formula; system; theory; remark; result
amorphous indium gallium zinc oxide with an atomic ratio of In:Ga:Zn = 10:1:1; "O atom (bonded to 2 In and 1 Ga; 3.31 Å from the defect) at an O vacancy with one H 2.3 Å away (charge -1; as H on metal; the missing O was bonded to 3 In; the metals nearest to the vacant site are In at 1.5 Å, In at 1.9 Å, In at 2.3 Å, In at 3.1 Å and In at 3.5 Å)"; LAK on r2SCAN geometries; "such values missed their lab check; a learned potential made the glass; it may ionize in a larger cell; metals trap two of the electrons, and in HSE06 such forms are almost never as stable as charge +1; the sign means little, as η is near 1"; ¹⁷O C_Q -3.29 MHz
bare Re(0001); ordered monolayer of the carboxylic acid C19H38O2 (R-COOH → RCOO* + ½ H2, R = octadecyl), 3.81 molecules per nm², 1 per cell; rev-vdW-DF2; -; "number of gauche dihedrals in the tail chains 0 per cell; mean number of adsorbate–substrate bonds 2 per molecule; average O(molecule)–Re(surface) bond distance 2.14 Å"